DFT results

crystal, symmetry, case, theory, theoretical minimum direct band gap [eV]
tetragonal In₂GaAsSb₂, "I4̄m2, no. 119", "(100) face, slab thickness = 6.6 Å", HISS+SOC, 1.140